Calculated properties

Al4Zr2C5 (No. 166), under biaxial strain of -0.75% in the (0001) plane by r2SCAN -> εzz (z normal to the (0001) plane) 0.307 %
K3NaTe2O6 (P-3), -1.2% biaxial strain in the (0001) plane by PBEsol -> εzz (z normal to the (0001) plane) 0.325 %
AuGaTe2 (P3m1), -1% biaxial strain in the (0001) plane by LDA -> εzz (z normal to the (0001) plane) 0.877 %
Bi3Sb (No. 160), under biaxial strain of +0.5% in the (0001) plane by PBEsol -> εzz (z normal to the (0001) plane) -0.553 %
HfTi4Se10 (No. 164), under biaxial strain of +0.75% in the (0001) plane by PBE+D3(BJ) -> εzz (z normal to the (0001) plane) -0.351 %
ZrSiC2 (No. 186), under biaxial strain of -0.75% in the (0001) plane by PBE -> εzz (z normal to the (0001) plane) 0.385 %
CoNi2Cu2 (No. 166), under biaxial strain of -1% in the (0001) plane by PBEsol -> εzz (z normal to the (0001) plane) 0.635 %
Sn2Si4C5Ge (No. 156), under biaxial strain of +1% in the (0001) plane by rev-vdW-DF2 -> εzz (z normal to the (0001) plane) -0.156 %
WMo3Se4Te4 (No. 187), under biaxial strain of -1% in the (0001) plane by rev-vdW-DF2 -> εzz (z normal to the (0001) plane) 0.468 %
PbGeP2 (No. 156), under biaxial strain of -2.4% in the (0001) plane by r²SCAN+D3(BJ) -> εzz (z normal to the (0001) plane) 0.742 %
HfTa2Nb2C5 (R-3m), -1.5% biaxial strain in the (0001) plane by PBE -> εzz (z normal to the (0001) plane) 1.014 %
Fe3Mn6GeSi2 (P-3m1), -1.5% biaxial strain in the (0001) plane by PBEsol -> εzz (z normal to the (0001) plane) 0.892 %
Bi2SbTe3 (No. 164), under biaxial strain of -2.4% in the (0001) plane by r2SCAN -> εzz (z normal to the (0001) plane) 6.032 %
MgZn4O5 (No. 160), under biaxial strain of +3% in the (0001) plane by PBE -> εzz (z normal to the (0001) plane) -2.180 %
In6P2As3Sb (No. 156), under biaxial strain of +2% in the (0001) plane by r2SCAN -> εzz (z normal to the (0001) plane) -2.015 %
ScGaAl2N4 (No. 156), under biaxial strain of -0.75% in the (0001) plane by PBEsol -> εzz (z normal to the (0001) plane) 0.542 %
In4SeS3 (No. 164), under biaxial strain of +1% in the (0001) plane by r²SCAN+D3(BJ) -> εzz (z normal to the (0001) plane) -0.761 %
W3VS7Se (No. 156), under biaxial strain of -1.2% in the (0001) plane by PBE+D3(BJ) -> εzz (z normal to the (0001) plane) 0.410 %
NbSiC2 (No. 156), under biaxial strain of -1.6% in the (0001) plane by PBE -> εzz (z normal to the (0001) plane) 1.045 %
MoRu3 (No. 194), under biaxial strain of +1.5% in the (0001) plane by r2SCAN -> εzz (z normal to the (0001) plane) -0.943 %
TaNb3C3 (R3m), +0.5% biaxial strain in the (0001) plane by PBE -> εzz (z normal to the (0001) plane) -0.317 %
W2Mo2S3Se5 (No. 156), under biaxial strain of +0.8% in the (0001) plane by PBE+D3(BJ) -> εzz (z normal to the (0001) plane) -0.300 %
W4Se7Te (No. 156), under biaxial strain of +2% in the (0001) plane by PBE+D3(BJ) -> εzz (z normal to the (0001) plane) -0.765 %
Mo3IrCuAl3 (No. 156), under biaxial strain of -2% in the (0001) plane by PBEsol -> εzz (z normal to the (0001) plane) 1.397 %